| Compound | Case | Method | Remark | Result |
|---|---|---|---|---|
| the reaction Rh(cod)(Cp)* → Rh(cyclo[CCHCHCHCH])(cod)* + H* on Rh(111) precovered with 3.8 NH per nm² | 1.57 nm² cell, cod: 1,5-cyclooctadiene | RPBE//rev-vdW-DF2 | the reactant is unbound in this method, so this means little | activation energy from the adsorbed reactant 0.80 eV |
| splitting of CCCCC* into CCC* and C2* on the NbSi$_{2}$(10-12) surface with silicon as the outermost layer | - | r²SCAN+rVV10//rev-vdW-DF2 | the same calculation in rev-vdW-DF2 missed its lab check; the surface itself rearranges | activation energy from the adsorbed reactant 1.12 eV |
| H transfer from adsorbed cyclo[C(CH$_{2}$)CCHCHCH] to the Si-terminated PtSi(011) surface (indexed with b < a < c) to form adsorbed cyclo[C(CH)CCHCHCH] | - | optB88-vdW//rev-vdW-DF2 | the same calculation in rev-vdW-DF2 missed its lab check | activation energy from the adsorbed reactant 1.34 eV |
| SiI$_{3}$* ⟶ SiI$_{2}$* + I* dissociation on the mixed Ru/Si-terminated (110) facet of RuSi (CsCl type) | - | rev-vdW-DF2 | this method missed its lab check | activation energy from the adsorbed reactant 0.14 eV |
| cyclo[CH$_{2}$CH$_{2}$CH$_{2}$CH$_{2}$CH$_{2}$]* → cyclo[CH$_{2}$CH$_{2}$CH$_{2}$CH$_{2}$CH]* + H* on Hf/N-terminated HfN(100) | - | rev-vdW-DF2 | this method missed its lab check; the program warned about an electronic state | activation energy from the adsorbed reactant 1.26 eV; E$_{TS}$ relative to the gas-phase reactant 0.78 eV |
| decomposition step of surface-bound cyclic CH$_{2}$CH$_{2}$CH$_{2}$CH$_{2}$CHCH to cyclic CH$_{2}$CH$_{2}$CH$_{2}$CHCHCH plus adsorbed H on Ru(10-15) | - | rev-vdW-DF2 | this method missed its lab check | activation energy from the adsorbed reactant 0.03 eV; E$_{TS}$ relative to the gas-phase reactant -1.87 eV |
| SiHF$_{2}$* → SiF$_{2}$* + H* on Mo(110) | - | r²SCAN+rVV10//rev-vdW-DF2 | the same calculation in rev-vdW-DF2 missed its lab check | activation energy from the adsorbed reactant 0.08 eV |
| SiHCl* → SiCl* + H* on Ni(111) | - | optB88-vdW//rev-vdW-DF2 | the same calculation in rev-vdW-DF2 missed its lab check; the saddle is mainly another motion than the bond's breaking | activation energy from the adsorbed reactant 0.08 eV |
| decomposition step of surface-bound cyclic CH(O)CHCHCHCH to cyclic CCHCH(O)CHCH plus adsorbed H on Ir(211) | - | rev-vdW-DF2 | this method missed its lab check | activation energy from the adsorbed reactant 0.97 eV |
| decomposition of adsorbed SiHBr$_{3}$ to adsorbed SiHBr$_{2}$ and adsorbed Br on the silicon-terminated (10-11) face of hexagonal MoSi$_{2}$ | - | optB88-vdW//rev-vdW-DF2 | the same calculation in rev-vdW-DF2 missed its lab check; the saddle is mainly another motion than the bond's breaking; further bonds break past the saddle | activation energy from the adsorbed reactant 0.38 eV; E$_{TS}$ relative to the gas-phase reactant -0.25 eV |
| SiH$_{2}$CH$_{2}$CHCH$_{2}$(ads) → CH$_{2}$CHCH$_{2}$(ads) + SiH$_{2}$(ads) on mixed-terminated (Co/Si) CoSi(100) | - | r²SCAN+rVV10//rev-vdW-DF2 | the same calculation in rev-vdW-DF2 missed its lab check; the slab's lower magnetic state isn't used | activation energy from the adsorbed reactant 0.93 eV |
| the reaction Ti(NH)Cl3* → TiCl3* + NH* on N/Ti-terminated TiN(100) | - | rev-vdW-DF2 | this method missed its lab check | activation energy from the adsorbed reactant 2.50 eV |